Computed values

r2SCAN+rVV10+SOC gives rhombohedral PtCoO$_{2}$ [R$\bar{3}$m] (+3.38% [1$\bar{1}$00]/[0001] shear strain) a density of electronic states g(E) within roughly 0.2 eV on either side of the Fermi level of 0.114 states/eV per atom.
optB86b-vdW gives orthorhombic Zr$_{3}$Ni$_{4}$Si$_{3}$Ge [Imm2] (-3% isotropic strain within the (001) plane) a density of electronic states g(E) within roughly 0.4 eV on either side of the Fermi level of 0.402 states/eV per atom.